[DFT-r2SCAN] Mg2Au2Ga (P4/mbm): density of states at the Fermi level with spin-orbit coupling = 0.28 per eV per atom
[DFT-r2SCAN] MoPd2Ag (P4/mmm): unscreened free-carrier plasma energy ħω_p = 6.16 eV, smallest eigenvalue of the unscreened plasma frequency tensor = 5.14 eV, lowest-energy plasmon = 9.40 eV, plasmonic FOM (−Re ε/Im ε) at 633 nm = 0.06, opaque-surface solar absorptance α_sol = 33 %, daylight transmittance of a 10 nm film = 18 %
[DFT-r2SCAN] syngenite (K2Ca(SO4)2·H2O): m_e* along b = 0.54 m0, electron effective mass at 20° from the normal to the bc plane = 0.55 m0, effective electron mass at 20° to the c direction = 0.58 m0
[r²SCAN + SOC] C12H16CdN2O10 (P-1): magnitude of the valence-band spin splitting = 0.00 meV, spin-splitting coefficient α_VB = 0.00 eV Å, energy separation of the spin-split conduction bands = 0.00 meV, conduction-band spin-splitting constant α = 0.00 eV Å
[DFT-r2SCAN] In8Sn3 (C2/m), 119Sn nuclear gamma resonance (NGR) spectrum: ⟨δ⟩ relative to CaSnO3 or SnO2 = 2.81 mm/s
[DFT-r2SCAN] LiZnAsS4 (I-4): conduction-band effective mass = 1.20 m0
[DFT-r2SCAN] Pt3AgB (P-6m2): spectral width of the hyperbolic regime = 0.00 eV, avg. Im ε_inter for λ from 800 to 2500 nm = 24
[r²SCAN+rVV10] Ba4As2Se (Fd-3m): absolute value of eQV_zz/h at the arsenic nucleus = 37.6 MHz, highest As NQR frequency = 18.8 MHz, principal EFG component V_zz at the Se site = 0.00 ×10²¹ V/m²
[DFT-HSE06] NiNb4Se8 (P63/mmc): calculated direct gap E_g^dir = 0.30 eV
[r²SCAN+U] NaLa2CoO6 (P21/c): mean atomic volume = 12 Å³/atom
[r²SCAN+rVV10] Cs3CdGe2Br9 (P-3m1): number of 5p electrons per cesium atom in filled states = 6.0, occupied Cs 5p band center relative to the valence band maximum = -7.59 eV, number of 4d electrons per cadmium atom in filled states = 10, occupied Cd 4d band center relative to the valence band maximum = -8.25 eV, number of 4s electrons per germanium atom in filled states = 1.9, occupied Ge 4s band center relative to the valence band maximum = -6.50 eV
[DFT-r2SCAN] Pt2NiSi (Fmmm): ε_2^inter(0.5 eV) = 61, ε_2^inter(0.75 eV) = 44, ε_2^inter(1 eV) = 36, ε_2^inter(1.25 eV) = 33, ε_2^inter(1.5 eV) = 35, ε_2^inter(2 eV) = 28
[DFT-r2SCAN] SrRhZn2 (R-3m): principal EFG component V_zz at the Sr site = -5.90 ×10²¹ V/m², asymmetry parameter of the electric field gradient at Sr = 0.00, absolute value of eQV_zz/h at the strontium nucleus = 43.5 MHz, highest Sr NQR frequency = 7.26 MHz, principal EFG component V_zz at the Rh site = 1.97 ×10²¹ V/m², asymmetry parameter of the electric field gradient at Rh = 0.00
[DFT-r2SCAN] RhPtAs (F-43m): calculated electronic band gap E_g with SOC included = 0.00 eV
[r²SCAN+rVV10] Y6MnAs2 (P-62m): K_0 = 64 GPa
[DFT-r2SCAN] Ti4O3N (Pm-3m): plasma frequency ω_p = 6.43 eV, Fermi-surface rms average of v_F = 5.15 ×10⁵ m/s, figure of merit ρ_0λ = 6.30 ×10⁻¹⁶ Ω m², transport spin polarisation = -1 %